First-principles data

Within r2SCAN+rVV10, Hg5Cd12SnSe6S12 [Cm] is found to have a net magnetization of 0.00 μ_B/atom.
ordered Mg0.8Hg0.2S [R3m] was studied in HSE06, where its net magnetization equals 0.00 μ_B/atom.
TiMnNi4Cu3Al5 [R3m] was studied in r2SCAN (remark: the magnetic order is undecided), where its net magnetization equals 0.26 μ_B/atom.
Within r2SCAN, Ti2NiPd5 [Cmcm] is found to have a net magnetization of 0.00 μ_B/atom.